DFT results

[LDA] MnNiP2S6 (space group C2), -2.4% biaxial strain in the (001) plane: average volume per atom = 16.6 Å3/atom
[PET-OMat-S (machine-learned potential)] Al3Ga2N2As3 (space group Cm, no. 8): average volume per atom = 17.8 Å3/atom
[PBE] Zn2GeSiN4 (space group Pc, no. 7): average volume per atom = 11.1 Å3/atom
[PET-MAD-S 1.6 (machine-learned potential)] CuSrSb (space group P63/mmc, no. 194), -1% uniaxial strain along [0001]: average volume per atom = 25.9 Å3/atom
[PBE] Ca2NCl (space group P-3m1, no. 164): average volume per atom = 19.5 Å3/atom
[r²SCAN] Ta2CGe (space group R-3m, no. 166): average volume per atom = 14.4 Å3/atom
[PBE+D3(BJ)] Bi2InSbTe6 (space group R3m), -2.4% biaxial strain in the (0001) plane: average volume per atom = 31.5 Å3/atom
[MACE-MPA-0 (machine-learned potential)] HgSiO3 (space group C2/m, no. 12), at 2 GPa: average volume per atom = 11.9 Å3/atom